Formula; Symmetry; Case; Theory; Remark; Result
Fe₂PtAu; P4/mmm, no. 123; -; DFT-HSE06; -; magnetic moment 1.70 μB/atom
HfCoSi(100); P4/nmm, no. 129; 7.4 Å film; DFT-HSE06; -; work function 4.03 eV
Sr₂NiH₅; I4mm, no. 107; -; MACE-MPA-0 (machine-learned potential); -; "elastic constant C44 28.55 GPa; Poisson's ratio (Hill average) 0.236; longitudinal speed of sound in a polycrystal 4.716 km/s; transverse speed of sound in a polycrystal 2.772 km/s; elastic Debye temperature 386.4 K"
CaYAgTe3; Cmcm; -; DFT-r2SCAN; -; "density 5.731 g/cm³; mean distance to the nearest neighbour 2.909 Å; lattice constant a 4.331 Å; lattice constant b 14.50 Å; lattice constant c 11.43 Å; mean distance from Y to its 10 nearest neighbours 3.319 Å"
Sn₂GeSi; I4̄2d, no. 122; neutral antisite Si on the Ge sublattice, 32-atom cell, from the pure elements; DFT-r2SCAN; -; formation energy 0.24 eV
YAgAl₄Ge₂(101̄0); R3̄m, no. 166; 6.1 Å film; EV93; -; density of states within about 0.2 eV of the Fermi level 0.451 states/eV per atom
Cr₅Rh(110); P4/mmm, no. 123; 8.0 Å film; DFT-PBEsol; doubtful; work function 5.00 eV
CaNi4Al8; C2/m; neutral Ca-on-Ni antisite, 26-atom cell, from the pure elements; MACE-MPA-0 (machine-learned potential); -; formation energy 4.39 eV
LaHfNO₂; I2₁2₁2₁, no. 24; C-on-N substitution, 1 in 6; DFT-r2SCAN; -; "net spin moment of the cell 1 μB; largest spin moment on one atom 0.488 μB"
TiTaMoAl; P4mm; (110) surface, 11.5 Å film; DFT-HSE06; -; theoretical band gap 0.00 eV
CaCu₂GeSe₄(100); I4̄2m, no. 121; 9.1 Å film; HSE12s; -; theoretical band gap 1.88 eV
TiCu₃Te₃Se; R3m, no. 160; -; DFT (LDA); -; density of states within about 0.4 eV of the Fermi level 0.639 states/eV per atom